Simulation summary

wurtzite Al0.75Sc0.25N with Ca on 2.08% of the cation sites and O on 2.08% of the anion sites (0 GPa, Al35Sc12CaN47O quasirandom supercell, single configuration) was studied in HSE06 on r²SCAN+rVV10 geometries (remark: this method missed its lab check), where its calculated bandgap energy (counting any defect levels) equals 4.56 eV.
Within RPBE, the (V_Y + N_i) complex in Al3Y (space group P6_3/mmc, #194) (in a hole beside the vacant site) (remark: not checked against measurements) is found to have a formation energy relative to that of another arrangement of the same pair of -0.20 eV, a formation energy relative to the most stable N site in the extreme Al-rich limit, where a native defect has zero formation energy of 0.30 eV, a formation energy relative to the most stable N site in the extreme Y-rich limit, where a native defect has zero formation energy of 3.37 eV and a relative formation energy of N (most stable site = 0) at chemical potentials midway between the two limits of 1.84 eV.
An O atom (bonded to 3 In and 1 Ga; to 3 In, 1 Ga and 1 Zn without the defect; 3.53 Å from the defect) at an O vacancy holding two H (charge +2; as one H on metal and a hydroxyl; the missing O was bonded to 1 In, 2 Ga and 1 Zn; nearest metals Ga at 1.7 Å, Zn at 2.0 Å, In at 2.2 Å, Ga at 2.9 Å and In at 3.8 Å) in amorphous mixed oxide of indium, gallium and zinc in the atomic proportions 2:1:1 was studied in LAK on r²SCAN geometries (remark: such values missed their lab check; a learned potential made the glass), where its ¹⁷O quadrupolar coupling constant C_Q equals 2.07 MHz.
An O atom (bonded to 2 In and 1 Zn; to 2 In and 2 Zn without the defect; 1.64 Å from the defect) at interstitial H (charge +1; as a hydroxyl; nearest metals Zn at 2.2 Å, Zn at 2.5 Å, In at 2.7 Å, In at 2.8 Å and Zn at 2.8 Å) in amorphous ternary oxide containing indium and zinc in a mole ratio of 1 to 3 was studied in r²SCAN (remark: such values missed their lab check; a learned potential made the glass), where its ¹⁷O quadrupolar coupling constant C_Q equals 2.92 MHz and its electric field gradient asymmetry parameter equals 0.61.
Within r²SCAN+rVV10//rev-vdW-DF2, the reaction CH3CH* → CH3* + CH* on Ir(100) (remark: not checked against measurements) is found to have a reaction energy for separately adsorbed reactants and products of -0.69 eV.
A surface Ti atom (bonded to 5 N, and to Cl of the adsorbate; 0.1 Å below the adsorbate-free surface's top heavy atom; one of 2 alike) beside intact adsorbed SiMe2Cl2 on clean TiN(100) (at a coverage of 0.86/nm²) was studied in r²SCAN+rVV10 (remark: partly dissociated, with a bond stretched by over 18%; at best metastable, as a reacted form is lower), where its min. Ti-N bond distance equals 2.02 angstrom, its longest Ti–N bond length equals 2.27 angstrom and its bond length between surface Ti and adsorbate Cl equals 2.51 angstrom.
Zr at the coincidence interface of Rh(111) with Al-terminated α-Al2O3(0001) (substituting for Rh 3.2 Å from the interface plane, one solute atom per 0.75 nm², matched at 3:1 surface cells, rotated by 30°, Al2O3 strained by -2.2% and -2.2%) was studied in r²SCAN (remark: not checked against measurements; an idealized interface, with no sites tried inside the Al2O3; the cell's two interfaces act on each other across the thin layer; a lower structure may exist; a lower, rearranged form isn't counted; the host has moments that may be an artifact), where its segregation energy relative to a substitutional site in bulk Rh (negative = favorable segregation) equals -0.31 eV.
The band of the antisymmetric N-C stretch of CH3 bonded to N (mixed with the rock of CH3 bonded to N; one mode per cell) at the reacting site after the step SiMe3(NMe2) → SiMe3* + NMe2* on adsorbate-free Ag(111) (1.2 nm² per periodic cell) was studied in GGA-PBEsol (remark: the product may have lower forms), where its avg. bond length (stretching bonds) equals 1.453 angstrom.
a regular O atom near the interface of Al2O3 on cation-terminated In0.5Ga0.5As(001) (0.5 Å into the amorphous Al2O3 from interface 1, the upper cation-terminated (001) face of In0.5Ga0.5As against Al2O3, total charge +1, reaction: H in a bond of the channel → H on the interface's O) was studied in r²SCAN (remark: one path at one site in one model; the bonds that change differ from those named; the products have a lower arrangement; not checked against measurements), where its energy of the transition state relative to the final state equals 0.40 eV and its reaction energy ΔEr (EFS − EIS) equals 0.45 eV.
Within r²SCAN ΔSCF on r²SCAN+rVV10 geometries, an N atom (in C6H18HfN3; bonded to 2 C and Hf, and to Pt of the surface) of the adsorbed product of the step Hf(NMe2)4 → Hf(NMe2)3* + NMe2* on adsorbate-free Pt(111) (at a coverage of 0.94/nm²) (remark: not checked against measurements; the program warned about the relaxation's electronic state; the product may have lower forms) is found to have a work-function-corrected N 1s BE shift (adsorbate-free surface Φ added) relative to N bonded to 2 C and Hf in gas-phase TDMAHf of 1.14 eV, a N 1s BE shift (initial-state only, adsorbate-free surface WF added, vs. N bound to 2 C and Hf in Hf(NMe2)4 gas) of 3.77 eV and a final-state (screening) part of the N 1s shift (relative to N bonded to 2 C and Hf in gaseous Hf(NMe2)4, after adding the adsorbate-free surface's work function) of -2.63 eV.
substitutional C on an O site with added F near the amorphous HfO2/amorphous InGaZnO4 interface (6.1 angstroms inside the InGaZnO4 (amorphous) from interface 1) was studied in HSE (remark: one site in one model), where its net spin magnetic moment in charge state +5 equals 0.00 Bohr magnetons.
O-vacancy defect in a-In-Hf-Zn-O of metal composition In:Hf:Zn = 3:1:2 (atomic) (mean of the values at the individual sites) was studied in HSE06 (relaxed in HSE06) + transition-state theory with r²SCAN prefactors (remark: a learned potential made the glass; not checked against measurements; leaves out hops that are too fast for the theory, which lowers the mean), where its log10 vacancy hopping rate [s⁻¹], lowest-Ea jump, charge +2, 250 °C equals 7.4 and its log10 vacancy hopping rate [s⁻¹], lowest-Ea jump, charge +2, 400 °C equals 8.6.